initially clean Si(100)-p(2×2) (asymmetric dimers) with 6.8 Cl/nm² added, recoil ejection of SiCl from the surface, individual trajectory after a 9.526 eV surface-normal kick toward the vacuum on SiCl as a whole, linked to the slab by 3 Si–Si bonds, its Si located 1.94 Å below the uppermost atom, 1.18 nm² cell at 0 K by r²SCAN molecular dynamics → net rise of the SiCl over the first 120.14 fs 3.53 Å, net rise of the SiCl over the first 153.33 fs 4.01 Å